Simulation summary

When a 5-atom Nb nanocluster on a single-layer 1T-HfS$_{2}$ nanosheet (most stable 3D or vertical isomer) is calculated with r2SCAN+rVV10, the minimum Nb–Nb distance within the cluster is 2.46 Å, the distance to the nearest surface S atom is 2.24 Å, the cluster charge by Bader (QTAIM) partitioning is 3.19 e, the total Hirshfeld spin moment of the cluster is 0.7 μB and the cluster adhesion energy referenced to the unrelaxed gas-phase cluster in its supported shape (positive means bound) is 10.95 eV.